Calculated properties

- CeAgPb (space group P63mc), (10-10) surface, 4.2 Å film: SCAN+rVV10 work function Φ 4.27 eV
- MoTi2Sb (110) surface (space group P4/mmm), 12.0 Å film: HISS work function Φ 4.36 eV